F-43m AgI(100)/I-42d AgInTe2(001) heterostructure, fit 2 / r2SCAN+rVV10 with dielectric-dependent hybrid r2SCAN band edges (remark: not checked against measurements) / valence band step from AgInTe2 to AgI: -0.74 eV / conduction band step from AgInTe2 to AgI: 1.30 eV
P42/mnm MgF2(100)/P-1 Mg2V2O7(001) heterostructure / r2SCAN+rVV10 with HSE06 band edges / valence band step from Mg2V2O7 to MgF2: -2.74 eV / conduction band step from Mg2V2O7 to MgF2: 2.67 eV
I-42d ZnSiAs2(110)/F-43m ZnSe(110) heterostructure / HSE06 (remark: not checked against measurements) / valence band step from ZnSe to ZnSiAs2: 0.89 eV / conduction band step from ZnSe to ZnSiAs2: 0.24 eV
Fm-3m HfO2(110)/R-3c RhF3(10-14) heterostructure / r2SCAN+rVV10 with HSE06 band edges / valence band step from RhF3 to HfO2: -0.01 eV / conduction band step from RhF3 to HfO2: 2.22 eV
Fm-3m PbSe(100)/P4/nbm BaAl2Te4(100) heterostructure / r2SCAN+rVV10 with HSE06 band edges / valence band step from BaAl2Te4 to PbSe: 1.17 eV
P63mc CdS(10-10)/Fm-3m PbSe(100) heterostructure / r2SCAN+rVV10 with HSE06 band edges / valence band step from PbSe to CdS: -1.57 eV
I-42d CuAlTe2(001) on I-42d MgGeAs2(001), fit 2 / r2SCAN+rVV10 (remark: not checked against measurements) / valence band step from MgGeAs2 to CuAlTe2: 0.70 eV / conduction band step from MgGeAs2 to CuAlTe2: 1.05 eV
P-3m1 La2O3(0001)/P-31m CaSb2O6(11-20) heterostructure / r2SCAN+rVV10 with HSE06 band edges / valence band step from CaSb2O6 to La2O3: 0.95 eV / conduction band step from CaSb2O6 to La2O3: 1.42 eV